Calculated properties

When the reaction GeH2(g) → GeH2* (addition to dangling bonds; the Ge atom bridges the two sites) at two bonded surface atoms (bare Si and bare Si) on otherwise H-passivated Si(110) surface (1.25 nm² cell) is calculated with r2SCAN+rVV10, the zero-point energy correction to the reaction energy from the separated reactants to the product is 0.16 eV.
When the etch step F2(g) → F (on a further Si) + F (on the site's own Si), with the surface's Ge-Si (the named bond) parted (the first reaction of F2 near the Si-Ge back bond of (*Ge)2(*GeH)SiH) on Si0.5Ge0.5(100)-(2×1), with one H on each dimer atom (at a site with one Ge that starts bonded to Si at 2.39, Si at 2.40, Si at 2.44 and Ge at 2.45 Å, 1.22 nm² cell) is calculated with r2SCAN+rVV10 (remark: one random arrangement of the alloy), the ZPE correction to the reaction energy (separated reactants → product) is 0.04 eV.
When the etch step (*N)2SiF2 + NH3(g) → (*N)SiF2(NH2) + *NH (NH3 breaking the Si-N back bond; once the site has reacted with 1 HF; the site also has a dative bond to *NH2) on β-Si3N4(0001) with a NH2 coverage of 6.0 nm⁻² and a NH coverage of 6.0 nm⁻² (1.50 nm² cell) is calculated with r2SCAN+rVV10 (remark: other bonds change too), the zero-point energy correction to the reaction energy, from separated reactants to product is 0.06 eV.